Computed values

Formula; Case; Method; Remark; Change in n-type Schottky barrier height, ΔSBH_n (positive with rising EWF) [eV]
O in place of N in the a-HfO2 stack between TiN(001) electrodes, with an added 5.2 O/nm²; at interface 1, in the electrode monolayer next to the oxide, with 1 Hf–defect and 5 Ti–defect bonds, 8.6×10¹³ cm⁻²; PBEsol; "one site in one model; only its sign was checked against measurements"; -0.08
Ta vacancy in a stack of monoclinic HfO2(001) between TaN(001) electrodes; at interface 1, in the electrode monolayer next to the oxide, with 4 N–defect and 1 O–defect bonds, 7.5×10¹³ cm⁻²; LAK; "one site in one model; includes another atom's leaving its site; another form of the defect shifts it differently; includes a wider rearrangement of the stack; only its sign was checked against measurements"; -0.12
interstitial O in a stack of amorphous Al2O3 between Mo(110) electrodes with 6.2 more O per nm²; 3.3 Å inside the electrode from interface 1, 8.9×10¹³ per cm²; LAK; "one site in one model; only its sign was checked against measurements"; 0.01
H_int in a W/o-Hf0.5Zr0.5O2/W capacitor with (001)-oriented electrodes; in the electrode, 3.0 Å from interface 1, 7.5×10¹³ cm⁻²; r2SCAN; "one site in one model; only its sign was checked against measurements"; 0.00
F_N defect in an MIM stack of orthorhombic Hf0.5Zr0.5O2 between TiN(111) electrodes with an excess of 5.6 O/nm²; located in the electrode at a distance of 1.0 Å from interface #1, CN = 6 (Ti), areal concentration 6.3×10¹³ cm⁻²; HSE06; "one site in one model; run without spin; only its sign was checked against measurements"; 0.05